- Mo diffusion along the (11-23)[1-100] symmetric tilt grain boundary in hcp Ru: DFT (PBEsol) (remark: the same calculation in r2SCAN missed its lab check) sum of migration energy along [11̄00] and any defect formation energy 2.84 eV, sum of migration energy along [112̄2̄] and any defect formation energy 3.16 eV
- Ag diffusion along the Σ11 (113)[11̄0] symmetric tilt grain boundary in fcc Cu: r2SCAN meta-GGA (remark: this method missed its lab check) sum of migration energy along [11̄0] and any defect formation energy 1.35 eV, sum of migration energy along [332̄] and any defect formation energy 1.73 eV, change in diffusion activation energy from bulk to boundary (direction of lowest activation energy) -0.45 eV, difference between grain-boundary and bulk activation energies plus segregation energy (lowest-barrier direction) -0.70 eV
- H diffusion along the Σ5 (001) twist GB in fcc Ir: r2SCAN meta-GGA (remark: this method missed its lab check) sum of migration energy along [310] and any defect formation energy 0.48 eV, sum of migration energy along [1̄30] and any defect formation energy 0.48 eV, change in diffusion activation energy from bulk to boundary (direction of lowest activation energy) 0.17 eV, difference between grain-boundary and bulk activation energies plus segregation energy (lowest-barrier direction) -0.56 eV
- Cl transport along the Σ9 (221) symmetric [11̄0]-tilt grain boundary in face-centered cubic Rh: r2SCAN meta-GGA (remark: this method missed its lab check) sum of migration energy along [11̄0] and any defect formation energy 1.24 eV, sum of migration energy along [114̄] and any defect formation energy 1.88 eV, change in diffusion activation energy from bulk to boundary (direction of lowest activation energy) -1.50 eV, difference between grain-boundary and bulk activation energies plus segregation energy (lowest-barrier direction) -2.72 eV